DFT results

amorphous HfO2 film surface with an areal OH density of 6.7/nm², reaction O-H* + MoCl5 → O-MoCl4* + HCl at a full inhibitor layer of ethanol (bound by EtOH + OH* → C2H5O* + H2O; 5.9 per nm²), less one molecule per cell,, 1.19 nm² surface unit cell, gas-phase pressure of 10 Pa
functional: transition-state theory on rev-vdW-DF2//r2SCAN+rVV10
remark: not checked against measurements; from a constrained structure, not a true saddle; its electronic state is in doubt; one patch of a glass that a learned potential made; with estimated vibrations
Arrhenius activation energy of the reaction from the adsorbed state (400 °C): 0.42 eV
log10 of the rate constant of the reaction from the adsorbed state in s⁻¹ (400 °C): 7.5

amorphous SiO2 with a methylated surface, used as a model of SiOCH, having 2.8 Si-CH3 and 1.4 OH per square nanometer, reaction [C5H9N2]* + RuO4 → [C5H9N2]O2RuO2* at a full inhibitor layer of 1,3-dimethylimidazol-2-ylidene (bound by IMe + H* → C5H9N2*; 0.7 per nm²), 1.45 nm² surface unit cell, gas-phase pressure of 10 Pa
functional: transition-state theory on r2SCAN+rVV10
remark: not checked against measurements; an unconfirmed saddle; one patch of a glass that a learned potential made; the slab may have a lower form; with estimated vibrations
Arrhenius activation energy of the reaction from the adsorbed state (250 °C): 0.70 eV
log10 of the prefactor of the reaction from the adsorbed state in s⁻¹ (250 °C): 11.9
log10 of the rate constant of the reaction from the adsorbed state in s⁻¹ (250 °C): 5.2
log10 of the forward rate per site in s⁻¹, ignoring the reverse reaction (250 °C): -2.3

clean Cu(111), reaction Ru(tmm)(CO)3 → Ru(tmm)(CO)2* + CO* (Ru(tmm)(CO)3 = tricarbonyl(trimethylenemethane)ruthenium) at a full inhibitor layer of pivalic acid (bound by tBuCOOH → C5H9O2* + ½ H2; 3.4 per nm²), 1.48 nm² surface unit cell, gas-phase pressure of 10 Pa
functional: transition-state theory on r2SCAN+rVV10
remark: not checked against measurements; an unconfirmed saddle; the inhibitors move aside, over an unknown barrier; with estimated vibrations
Arrhenius activation energy of the reaction from the adsorbed state (250 °C): 1.87 eV
log10 of the prefactor of the reaction from the adsorbed state in s⁻¹ (250 °C): 13.0
log10 of the rate constant of the reaction from the adsorbed state in s⁻¹ (250 °C): -5.0
log10 of the reverse rate constant in s⁻¹ (250 °C): 3.7
log10 of the forward rate per site in s⁻¹, ignoring the reverse reaction (250 °C): -15.0

bare W(110), reaction Mo(NtBu)2(NMe2)2 → Mo(NtBu)2(NMe2)* + NMe2* (Mo(NtBu)2(NMe2)2 = bis(tert-butylimido)bis(dimethylamido)molybdenum) at a full inhibitor layer of butanethiol (bound by BuSH → C4H9* + S* + ½ H2; 2.7 per nm²), 1.48 nm² cell, gas at 10 Pa
functional: transition-state theory on r2SCAN+rVV10
remark: not checked against measurements; an unconfirmed saddle; the inhibitors move aside, over an unknown barrier; with estimated vibrations
Arrhenius activation energy of the reaction from the adsorbed state (250 °C): 1.63 eV
log10 of the prefactor of the reaction from the adsorbed state in s⁻¹ (250 °C): 9.3
log10 of the rate constant of the reaction from the adsorbed state in s⁻¹ (250 °C): -6.4
log10 of the reverse rate constant in s⁻¹ (250 °C): 4.9
log10 of the forward rate per site in s⁻¹, ignoring the reverse reaction (250 °C): -14.6

bare TiN(100) surface, reaction Ru(EtCp)2 → C14H17Ru* + H* (by C-H scission, on the surface's metal atoms; Ru(EtCp)2 = bis(ethylcyclopentadienyl)ruthenium) at a full inhibitor layer of hexamethyldisilazane (bound by SiMe3(NHSiMe3) → Si2C6H18N* + ½ H2; 1.7 per nm²), 1.78 nm² surface unit cell, gas-phase pressure of 10 Pa
functional: transition-state theory on optB88-vdW//r2SCAN+rVV10
remark: not checked against measurements; its electronic state is in doubt; with estimated vibrations
Arrhenius activation energy of the reaction from the adsorbed state (250 °C): 2.29 eV
log10 of the rate constant of the reaction from the adsorbed state in s⁻¹ (250 °C): -8.6
log10 of the reverse rate constant in s⁻¹ (250 °C): 7.4
log10 of the reaction probability per collision (250 °C): -15.9

a-Si3N4 (4.3 NH2/nm², 4.3 NH/nm²) after the reaction N-H* + MoOF4 → N-MoOF3* + HF, reaction MoOF3* + H2 → MoHOF2* + HF, 1.16 nm² surface unit cell, gas-phase pressure of 10 Pa
functional: transition-state theory on rev-vdW-DF2//r2SCAN+rVV10
remark: not checked against measurements; an unconfirmed saddle; its edge-sharing tetrahedra may be unusually reactive; one patch of a glass that a learned potential made; the slab has a lower form; with estimated vibrations
Arrhenius activation energy of the reaction from the adsorbed state (250 °C): 1.54 eV
log10 of the rate constant of the reaction from the adsorbed state in s⁻¹ (250 °C): -2.9
log10 of the reverse rate constant in s⁻¹ (250 °C): 7.5
log10 of the reaction probability per collision (250 °C): -16.0

amorphous Ta2O5 film surface with an areal OH density of 4.7/nm², reaction O-H* + MoO2Cl2 → O-MoO2Cl* + HCl, 1.27 nm² surface unit cell, gas-phase pressure of 10 Pa
functional: transition-state theory on rev-vdW-DF2//r2SCAN+rVV10
remark: this method missed its lab check on sticking probabilities; a higher saddle may lie on the way; a lower path may exist; a proton moves first, over the path's highest saddle; includes a surface proton's move; one patch of a glass that a learned potential made; other bonds change too; the slab has a lower form; with estimated vibrations
Arrhenius activation energy of the reaction from the adsorbed state (250 °C): 0.32 eV
log10 of the rate constant of the reaction from the adsorbed state in s⁻¹ (250 °C): 9.7

bare Ru(0001), reaction Hf(OtBu)4 → C16H35HfO4* + H* (by C-H scission; Hf(OtBu)4 = tetrakis(tert-butoxo)hafnium) at a full inhibitor layer of bis(dimethylamino)dimethylsilane (bound by SiMe2(NMe2)2 → SiC6H17N2* + ½ H2; 1.9 per nm²), less one molecule per cell,, 1.57 nm² cell, gas at 10 Pa
functional: transition-state theory on r2SCAN+rVV10
remark: not checked against measurements; with estimated vibrations
Arrhenius activation energy of the reaction from the adsorbed state (250 °C): 0.52 eV
log10 of the prefactor of the reaction from the adsorbed state in s⁻¹ (250 °C): 11.4
log10 of the rate constant of the reaction from the adsorbed state in s⁻¹ (250 °C): 6.3
log10 of the reverse rate constant in s⁻¹ (250 °C): 5.1
log10 of the reaction probability per collision (250 °C): -1.8

clean Mo(110), reaction benzaldehyde → C7H5O* + H* (by C-H scission), 1.12 nm² surface unit cell, gas-phase pressure of 10 Pa
functional: transition-state theory on optB88-vdW//r2SCAN+rVV10
remark: r2SCAN+rVV10 missed its lab check on sticking probabilities
Arrhenius activation energy of the reaction from the adsorbed state (250 °C): 0.58 eV
log10 of the rate constant of the reaction from the adsorbed state in s⁻¹ (250 °C): 7.5
log10 of the reverse rate constant in s⁻¹ (250 °C): 4.9
log10 of the reaction probability per collision (250 °C): 0.0

2×1-reconstructed Si(100) with both atoms of each dimer terminated by one H apiece, reaction Si-H* + Ru(EtCp)2 → Si-Ru(EtCp)* + EtCpH (Ru(EtCp)2 = bis(ethylcyclopentadienyl)ruthenium) at a full inhibitor layer of butylphosphonic acid (bound by BuPO3H2 + H* → PC4H10O3* + H2; 5.1 per nm²), 1.18 nm² surface unit cell, gas-phase pressure of 10 Pa
functional: transition-state theory on rev-vdW-DF2//r2SCAN+rVV10
remark: not checked against measurements; a surface atom is drawn up, over an unknown barrier; from a constrained structure, not a true saddle; its electronic state is in doubt; other bonds change too; with estimated vibrations
Arrhenius activation energy of the reaction from the adsorbed state (250 °C): 5.83 eV
log10 of the rate constant of the reaction from the adsorbed state in s⁻¹ (250 °C): -44.8
log10 of the reaction probability per collision (250 °C): -58.8

bare TiSi2(001) in the C54 phase, reaction MoCl5 → MoCl4* + Cl* at a full inhibitor layer of acetylacetone (enol) (bound by Hacac → C5H7O2* + H*; 2.6 per nm²), 1.57 nm² surface unit cell, gas-phase pressure of 10 Pa
functional: transition-state theory on rev-vdW-DF2//r2SCAN+rVV10
remark: not checked against measurements; an unconfirmed saddle; each molecule is taken to wait as the bound ion; its electronic state is in doubt; the adsorbed precursor is ionized, so this holds only at about one per cell; the inhibitors move aside, over an unknown barrier; the slab has a lower form; with estimated vibrations
Arrhenius activation energy of the reaction from the adsorbed state (400 °C): 0.01 eV
log10 of the rate constant of the reaction from the adsorbed state in s⁻¹ (400 °C): 10.6
log10 of the forward rate per site in s⁻¹, ignoring the reverse reaction (400 °C): 4.1

hydroxylated monoclinic ZrO2(-111), with 4.5 bridging OH per nm², carrying the product of O-H* + MoO2Cl2 → O-MoO2Cl* + HCl, reaction MoO2Cl* + H2 → MoHO2* + HCl, 1.33 nm² surface unit cell, gas-phase pressure of 10 Pa
functional: transition-state theory on optB88-vdW//r2SCAN+rVV10
remark: not checked against measurements; the precursor's own reaction is doubtful
Arrhenius activation energy of the reaction from the adsorbed state (250 °C): 1.72 eV
log10 of the rate constant of the reaction from the adsorbed state in s⁻¹ (250 °C): -4.9
log10 of the reverse rate constant in s⁻¹ (250 °C): 10.6
log10 of the reaction probability per collision (250 °C): -18.1